Calculated properties

crystal & system & theory & remark & +4/+3 CTL referenced to the VBM of amorphous InGaZnO4 [eV] \\
\hline
near-interface O vacancy with 2 N substituting for 2 adjacent O in model 2 of a-SiO2 on a-InGaZnO4 & 2.3 Å from interface 1 on the amorphous InGaZnO4 side & r2SCAN & one site in one model; one charge is only metastable; a nearby site is lower; a lower state of another sort isn't counted; includes a wider rearrangement of the stack; an unsure charge correction; its depth differs with its charge; the same calculation in HSE06 missed its lab check & 2.71 \\